First-principles data

DFT (PBEsol) predicts that rhombohedral manganese hexafluorozirconate (MnZrF6) (R-3) has a density of 3.127 g/cm³, a mean distance to the nearest neighbour of 2.016 Å, a lattice constant a of 5.797 Å, a lattice constant c of 14.24 Å and a mean distance from the Mn site to its 6 nearest neighbours of 2.106 Å. In experiments on MnZrF6 (R-3), the density is 3.18 g/cm³ (hexagonal, LiSbF6 type, X-ray density) and a = 5.77, c = 14.14 Å (hexagonal, LiSbF6 type, X-ray powder diffraction).
r2SCAN meta-GGA gives InGa3NAs3 (P3m1) a calculated band gap of 0.00 eV.
DD-RSH-CAM gives cubic krypton (Kr) (Fm-3m) ((111) biaxial strain, ε = +3%) a calculated band gap of 12.59 eV. Experimentally, unstrained Kr (solid, Fm-3m) has a band gap of 11.6 eV (single crystal).
PET-OMAD-S (machine-learned potential) gives monoclinic AuF6GaNa2 (C2/m) ((100) biaxial strain, ε = -1%) a volume of 14.3 Å³ per atom.